DFT results

r²SCAN gives ScNb6Sn5 (space group R-3m) an average Bader volume per Sc atom of 13.2 Å3, an average Bader volume per Nb atom of 17.4 Å3 and an average Bader volume per Sn atom of 25.9 Å3.

r²SCAN predicts that Ti<sub>2</sub>PtCu (space group I4/mmm) has an average Bader volume per Ti atom of 10.5 Å3, an average Bader volume per Pt atom of 23.4 Å3 and an average Bader volume per Cu atom of 14.8 Å3.

r2SCAN+rVV10 predicts that CsSnSeS2 (space group P-1) has an average Bader volume per Cs atom of 38.1 Å3, an average Bader volume per Sn atom of 17.2 Å3, an average Bader volume per Se atom of 33.0 Å3 and an average Bader volume per S atom of 33.5 Å3.

r2SCAN+rVV10 predicts that C<sub>30</sub>H<sub>28</sub>B<sub>2</sub>N<sub>2</sub>O<sub>4</sub> (space group P-1) has an average Bader volume per C atom of 10.4 Å3, an average Bader volume per H atom of 6.5 Å3, an average Bader volume per B atom of 1.5 Å3, an average Bader volume per O atom of 14.2 Å3 and an average Bader volume per N atom of 11.2 Å3.

r²SCAN predicts that Ba<sub>4</sub>Ru<sub>3</sub>TaO<sub>12</sub> (space group R-3m) has an average Bader volume per Ba atom of 21.9 Å3, an average Bader volume per Ru atom of 10.7 Å3, an average Bader volume per Ta atom of 8.9 Å3 and an average Bader volume per O atom of 12.3 Å3.

r2SCAN+U gives Fe<sub>2</sub>InSnO<sub>6</sub> (space group P1) an average Bader volume per Fe atom of 8.8 Å3, an average Bader volume per In atom of 11.8 Å3, an average Bader volume per Sn atom of 10.3 Å3 and an average Bader volume per O atom of 12.6 Å3.

r²SCAN predicts that MnPt<sub>5</sub>Si (space group P4/mmm) has an average Bader volume per Mn atom of 9.8 Å3, an average Bader volume per Pt atom of 17.9 Å3 and an average Bader volume per Si atom of 7.3 Å3.

r²SCAN predicts that Y<sub>3</sub>Ru<sub>2</sub>Ga<sub>4</sub> (space group C2/m) has an average Bader volume per Y atom of 16.1 Å3, an average Bader volume per Ru atom of 23.3 Å3 and an average Bader volume per Ga atom of 21.3 Å3.

r2SCAN+U+rVV10 predicts that VO(SO<sub>4</sub>)·6H<sub>2</sub>O (space group P-1) has an average Bader volume per V atom of 7.3 Å3, an average Bader volume per H atom of 1.6 Å3, an average Bader volume per S atom of 3.6 Å3 and an average Bader volume per O atom of 16.9 Å3.

r2SCAN+rVV10 gives CsRb<sub>2</sub>InCl<sub>6</sub> (space group P2<sub>1</sub>/c) an average Bader volume per Cs atom of 38.6 Å3, an average Bader volume per Rb atom of 28.7 Å3, an average Bader volume per In atom of 13.6 Å3 and an average Bader volume per Cl atom of 35.2 Å3.

r²SCAN predicts that Rh<sub>2</sub>FeSi (space group Cmcm) has an average Bader volume per Rh atom of 16.2 Å3, an average Bader volume per Fe atom of 10.6 Å3 and an average Bader volume per Si atom of 9.9 Å3.

r²SCAN gives Li<sub>2</sub>BeGeSe<sub>4</sub> (space group I-4) an average Bader volume per Li atom of 3.8 Å3, an average Bader volume per Be atom of 2.4 Å3, an average Bader volume per Ge atom of 15.8 Å3 and an average Bader volume per Se atom of 36.8 Å3.